Computed values

Crystal & Space group & System & Method & Remark & Result & measured \\
\hline
TiLiNO & #187 & - & PET-MAD-S 1.6 (machine-learned potential) & - & elastic stiffness constant C44 117.0 GPa; ν (Hill average) 0.318 & - \\
SnAuSb2 & #65 & at 0.5 GPa & PET-OMat-S (machine-learned potential) & without LO-TO splitting & highest phonon wavenumber at q = 0 (without LO–TO splitting) 133 cm^-1 & - \\
InScRb2I4Br2 & #2 & - & DFT-PBEsol & doubtful & directionally averaged hole effective mass (harmonic mean) 0.710 mₑ & - \\
LiBeAs & P4/nmm & - & DFT-PBEsol & - & enthalpy of formation -0.49 eV/atom & - \\
AgCdCl3 & #162 & - & DFT-PBEsol & - & lowest zone-center optical phonon frequency (negative if imaginary) 31.75 cm^-1; mean electronic dielectric constant ε∞ 4.016; zero-frequency electronic refractive index (directional average) 2.004; Δn (ne − no) -0.144 & - \\
Nb3TaAsN3 & #25 & - & DFT-r2SCAN & - & crystal density 9.558 g/cc; average nearest-neighbor distance ⟨dNN⟩ 2.295 angstrom; unit cell dimension a 2.891 angstrom; lattice constant b 2.985 angstrom; cell parameter along the c axis 11.61 angstrom; average distance from the N site to its 6 nearest neighbors 2.244 angstrom & - \\
CdPd2Ti & #123 & on the lattice of TiPd2In & vdW-DF-cx & - & calculated E_gap 0.00 eV & - \\
SnRaF6 & #148 & - & r²SCAN+SOC & - & enthalpy of formation -3.35 eV/atom & - \\
ordered In0.5Ga0.5P0.25As0.75 & #156 & at 2 GPa & DFT-HSE06 & - & lowest zone-center optical phonon frequency (negative if imaginary) 40.08 cm^-1 & - \\
CuLaSb & #109 & - & DFT-HSE06 & - & DOS within ~0.2 eV of EF 0.536 states/eV per atom & - \\
MgZnCd5Te7 & Cm & at 4 GPa & DFT-HSE06 & - & calculated direct band gap 2.070 eV & - \\
TaLi3SSe3 & #160 & - & SG4 & doubtful & directionally averaged hole effective mass (harmonic mean) 1.699 mₑ & - \\
TiTa3Si8 & #21 & - & DFT-PBEsol & - & calculated E_gap 0.00 eV & - \\
Cs4TlCl5 & I4 & -1.2% uniaxial strain along [100] & r²SCAN+SOC & - & V/N 40.8 Å^3/atom & - \\
ordered MgGeAs0.5P1.5 & #5 & - & DFT-r2SCAN & - & enthalpy of formation -0.39 eV/atom & - \\
AgKF2 & #194 & - & evGW0@r²SCAN & - & calculated direct band gap 5.537 eV & - \\
L12 Pt3Fe & #221 & - & DFT-r2SCAN & not the ground state & unit cell dimension a 3.889 angstrom; crystal density 18.09 g/cc; average nearest-neighbor distance ⟨dNN⟩ 2.750 angstrom; shortest Fe–neighbor distance in the first coordination shell 2.750 angstrom; first-shell Fe bond distance (max.) 2.750 angstrom & a = 3.88 Å (L1_2), density = 18.41 g/cm³ (isoferroplatinum, calculated from X-ray cell) \\
Ti2CSi MAX phase & - & +1.5% biaxial strain in the (0001) plane & SCAN & - & V/N 13.1 Å^3/atom & - \\
Ta8NiSi3 & P422 & - & DFT-HSE06 & - & B0 233 GPa & - \\
Al2Fe3Si & #123 & - & DFT-PBEsol & doubtful: it relaxed to a cell whose proportions differ from the given one's by over 8%; without LO-TO splitting & highest phonon wavenumber at q = 0 (without LO–TO splitting) 379 cm^-1 & - \\
SnIn5Ni2Sr2 & #5 & - & DFT-PBEsol & - & vt (polycrystal) 1.824 km s⁻¹; θD from the mean sound velocity 211.8 K & - \\
MnK2F2Cl4 & #139 & - & DFT-r2SCAN & doubtful & directionally averaged hole effective mass (harmonic mean) 1.299 mₑ & - \\
cubic perovskite FeSrO3 & #221 & +1.5% uniaxial strain along [001] & WC & - & DOS within ~0.2 eV of EF 0.228 states/eV per atom; degree of spin polarisation around EF -28.40 %; max. atomic spin moment ms 2.782 μB & unstrained FeSrO3 (cubic perovskite, Pm-3m): ordered moment = 2.7 μB (for Fe, spiral order, near-stoichiometric oxygen) \\
ordered HgBr1.5I0.5 & #8 & - & DFT (LDA) & without LO-TO splitting & highest phonon wavenumber at q = 0 (without LO–TO splitting) 206 cm^-1 & - \\
NiBaO2 & #63 & +2.4% shear strain between [001] and [010] & PET-OMat-S (machine-learned potential) & - & energy relative to the unstrained structure 0.839 meV atom⁻¹; shear stress 0.675 GPa & - \\
CdZnAgTi & #99 & - & DFT-r2SCAN & - & V/N 17.0 Å^3/atom & - \\
PbZnLi2O4 & #121 & - & SevenNet-0 (machine-learned potential) & without LO-TO splitting & highest phonon wavenumber at q = 0 (without LO–TO splitting) 515 cm^-1 & - \\
SbRuF6 & #148 & - & DFT-r2SCAN & - & lowest zone-center optical phonon frequency (negative if imaginary) 116.2 cm^-1 & - \\
ordered Hf0.5Zr0.5Zn & #123 & - & SCAN+rVV10 & - & DOS within ~0.2 eV of EF 0.244 states/eV per atom; avg. Fermi velocity vF 3.511 10⁵ m/s & - \\
NaAlVO4 & I-4 & - & DFT-PBEsol & - & enthalpy of formation -2.42 eV/atom & - \\
ordered AlSb0.5As0.5 & #123 & - & DFT-r2SCAN & doubtful: the k-mesh, or the interpolation on it, may be too coarse; without LO-TO splitting & highest phonon wavenumber at q = 0 (without LO–TO splitting) 274 cm^-1 & - \\
Na2SiSeO6 & R3 & +0.75% biaxial strain in the (11-20) plane & PET-OMat-S (machine-learned potential) & - & V/N 11.1 Å^3/atom & - \\